DFT results

Q: What does ωB97M-V//r2SCAN+rVV10 give for the reaction OH* + aniline → NHPh* + H2O (surface group's replacement) on low-cristobalite SiO2(101) with 4.9 single silanol groups per square nanometre (1.63 nm² slab cell) (remark: not checked against measurements)?
A: The activation barrier from the adsorbed state is 1.76 eV, the transition-state energy relative to the separated reactants is 0.95 eV, the barrier for the back reaction of the adsorbed products is 1.00 eV and the E_a,overall incl. desorption (largest energy increase from any state to a later one) is 1.83 eV.

Q: What does rev-vdW-DF2//r2SCAN+rVV10 give for the reaction H2S(g) → SH* + H* (dissociative adsorption) at two neighbouring rebonded atoms at a step's foot (bare Si and bare Si) on otherwise H-covered Si(001)-(2×1) with SB steps (rebonded) (4.73 nm² slab cell) (remark: r2SCAN+rVV10 missed its lab check on barriers; a lower path may exist; the saddle may be that of another motion)?
A: The activation barrier from the adsorbed state is 0.02 eV, the transition-state energy relative to the separated reactants is -0.72 eV and the reverse barrier is 2.10 eV.